We ran HSE on the complex formed by a Be substitutional on Ga and an As substitutional on N (Be_Ga–As_N) in α-GaN (charge 0, spin 1/2, about Cs symmetry, nucleus: Ga with 4 N at 1.97 to 1.98 Å, 3.14 Å from the atom with the most spin) and found that its ⁶⁹Ga quadrupolar coupling constant CQ is 7.38 MHz, its quadrupolar asymmetry parameter ηQ is 0.09, its atomic spin population (Voronoi partitioning) is -0.001 electrons, its s-orbital spin population in the atom's PAW sphere is -0.001 electrons and its d contribution to the site's PAW-sphere spin magnetisation is 0.001 electrons.